We ran r²SCAN+rVV10 on r²SCAN geometries on one impact of a neutral 25 eV Ar atom on Si(100)-(2×1):F with one F per dimer Si atom (incident along the normal, aimed at a point 0.1 Å from the middle of the widest gap between the top atoms, on a line that passes 1.89 Å from Si 1.2 Å below the top and 0.15 Å from Si 2.5 Å below the top, slab at 0 K, at the moment of the greatest force on the projectile) (remark: not checked against measurements; one trajectory, not a mean) and found that its E_pot − E_pot(slab at rest, projectile at ∞) is 13.76 eV. When one impact of a neutral 14.3 eV Xe atom on clean Pt(111) surface (incidence angle 45° from the surface normal, impact parameters 1.72 and 1.99 Å to two top-layer Pt atoms, slab at 0 K, at peak force on the projectile) is calculated with PBEsol on r²SCAN geometries (remark: not checked against measurements; one trajectory, not a mean), the E_pot − E_pot(slab at rest, projectile at ∞) is 3.17 eV. When one impact of a neutral 5 eV F atom on clean W(110) surface (θi = 0° from the normal, aim point 0.1 Å off the topmost W, impact parameter b = 0.10 Å (top W) and 1.48 Å (W, 2.1 Å deep), T_slab = 0 K, at peak projectile force F_max) is calculated with r²SCAN (remark: not checked against measurements; one trajectory, not a mean), the E_pot − E_pot(slab at rest, projectile at ∞) is 4.68 eV.